First-principles data

monoclinic HfO2 (P21/c), Li on Hf's site, net spin 3 μB at charge +2 and 2 μB at charge +1; HISS (remark: the same atoms are lower as another defect; the spin is unsure; the host itself traps this carrier about as well; this method missed its lab check); double donor level (2+/1+) above Ev: 0.75 eV; double donor level (2+/1+) below Ec: 5.82 eV
beta-silicon nitride, As on the Si site, spin state with total moment 1 μB for defect charge -4 and 0 μB for defect charge -5; DD-r2SCAN (remark: it has rearranged away from the named sites; one charge is never the lowest (negative U); an unsure charge correction); transition level (4-/5-) above Ev: 6.06 eV; transition level (4-/5-) below Ec: 0.89 eV
4H-silicon carbide, pair made of O on the C site and N on the C site, lowest-energy structure taken separately for each charge; DFT-HSE06 (remark: the pair may not be bound; its two charges lie on unlike sites or axes; not checked against measurements); double donor level (2+/1+) above Ev: 1.69 eV; rate of change with pressure of ET − EV for the (+2/+1) level: 11 meV/GPa; rate of change with pressure of EC − ET for the (+2/+1) level: -9 meV/GPa
Sb adatom defect on a suspended 1T-PtSe2 monolayer; r2SCAN+rVV10 + spin-orbit coupling (remark: such values missed their lab check); donor level (1+/0) above Ev: 0.06 eV; donor level (1+/0) below Ec: 1.34 eV; (+1/0) charge transition level relative to the vacuum level: -5.69 eV; acceptor level (0/1-) above Ev: 0.64 eV; acceptor level (0/1-) below Ec: 0.76 eV; (0/-1) charge transition level relative to the vacuum level: -5.11 eV
Cl substituting for S in an isolated 2H-WS2 monolayer biaxially compressed by 2%; DFT-HSE06 (remark: such values missed their lab check); donor level (1+/0) above Ev: 1.54 eV; donor level (1+/0) below Ec: 1.01 eV; (+1/0) charge transition level relative to the vacuum level: -4.50 eV; acceptor level (0/1-) above Ev: 2.30 eV; acceptor level (0/1-) below Ec: 0.25 eV; (0/-1) charge transition level relative to the vacuum level: -3.73 eV
Mo-site Na in free-standing 2H-MoS2 single layer; rev-vdW-DF2 (remark: such values missed their lab check); donor level (1+/0) above Ev: 0.06 eV; donor level (1+/0) below Ec: 1.67 eV; (+1/0) charge transition level relative to the vacuum level: -6.10 eV; acceptor level (0/1-) above Ev: 0.93 eV; acceptor level (0/1-) below Ec: 0.80 eV; (0/-1) charge transition level relative to the vacuum level: -5.23 eV
silicon (Si), Zn–vacancy pair, lowest-energy structure taken separately for each charge; DFT-r2SCAN (remark: the spin is unsure); double acceptor level (1-/2-) above Ev: 0.75 eV; rate of change with pressure of ET − EV for the (-1/-2) level: 84 meV/GPa; rate of change with pressure of EC − ET for the (-1/-2) level: -102 meV/GPa
IGZO (InGaZnO4) (P2/m, No. 10), oxygen divacancy, ordered cations, at the O sites with nearest neighbours 3 In + 1 Zn (d_avg = 2.12 Å) and 3 In + 1 Zn (d_avg = 2.12 Å), spin moment 1 μB in the +1 charge state and 0 μB in the 0 charge state, with the 0 state in a metastable geometry; DFT-HSE06 (remark: one charge is never the lowest (negative U)); donor level (1+/0) above Ev: 2.97 eV; donor level (1+/0) below Ec: 0.05 eV
monoclinic ZrO2 (P21/c), Os on Zr's site, net spin 3 μB at charge +1 and 2 μB at charge 0; DFT-r2SCAN (remark: this method missed its lab check); donor level (1+/0) above Ev: 2.20 eV; donor level (1+/0) below Ec: 1.95 eV